PBE+D3 run on Sn₂GeSi (space group R3m, #160), (112̄0) surface, H-capped slab of thickness 8.6 Å finished: ionisation energy = 4.33 eV
PBEsol run on Sc2InN3 (space group C2/m) finished: unit cell dimension a = 10.16 Å, unit-cell parameter b = 4.526 Å, lattice parameter c = 6.413 Å, mass density = 5.874 g cm⁻³, average nearest-neighbor distance = 2.232 Å, conventional-cell β = 108.9 deg
PET-OMAD-S+D3(BJ) (machine-learned potential) run on In₃PAsSb (space group Imm2, #44) finished: volume = 28.3 A^3/atom
PBEsol run on Pb3STe2 (space group P-3m1), (10-10) surface, 3.9 Å film finished: work function Φ = 4.18 eV
PBE run on MoWSi₄ (space group C2/m, #12), (100) surface, 11.7 Å thin film finished: D(E) averaged from about 0.2 eV below to about 0.2 eV above EF = 0.404 states/eV per atom
LDA run on GeAsSe (space group Pnna, #52), sheet, 1-layer finished: ionisation energy = 5.86 eV
PBEsol+D3(BJ) run on 4H-lead diiodide finished: electron band mass = 0.32 m0
PBE run on B2 AgSc, (110) surface, 7.3 Å thin film finished: D(E) averaged from about 0.2 eV below to about 0.2 eV above EF = 1.246 states/eV per atom
r2SCAN+rVV10 run on chromium(II) telluride, (10-10) film, ~10 Å thick finished: work function Φ = 4.63 eV
rev-vdW-DF2 run on Hf3SnSe8 (space group P-3m1), neutral Se vacancy (next to 3 Hf), 36-atom cell, from the pure elements (remark: doubtful: it includes the strain energy of another functional's geometry) finished: ΔEf = 1.95 eV
PBE run on SnSiGe₂ (space group P6₃mc, #186), (101̄0) surface, H-capped slab of thickness 14.3 Å finished: calculated Eg^dir = 0.320 eV
PBEsol run on MoWGe₂Si₂ (space group P4mm, #99), neutral silicon vacancy defect (Vac(Si)) (next to 5 Ge, 4 Mo and 1 W), 24-atom simulation cell, with respect to the elemental phases finished: ΔEf = 2.40 eV
PBE run on GeSi3O8 (space group P2/m), neutral Si vacancy (site 2 of 2), 48-atom cell (remark: doubtful: the moment doesn't fit the electron count, so bands are partly filled on this k-mesh) finished: calculated largest gap near EF = 3.737 eV, calculated energy of the lowest unoccupied state relative to the highest occupied state = 0.000 eV
PBEsol run on Al₃GaO₆ (space group R3, #146), neutral oxygen vacancy defect (Vac(O)) (site 2 of 2), 40-atom simulation cell, with respect to the elemental phases finished: ΔEf = 6.68 eV
PBE run on ZrO2 (space group P42/nmc), (100) surface, 21.7 Å film finished: average nearest-neighbor distance = 2.055 Å, film thickness measured between the outermost atomic centers = 20.69 Å, minimum nearest-neighbour distance = 2.012 Å
PBEsol run on RuCoPtNi (space group P4mm) finished: lowest q = 0 optical phonon frequency ν_opt (minus sign if imaginary) = 105.9 cm^-1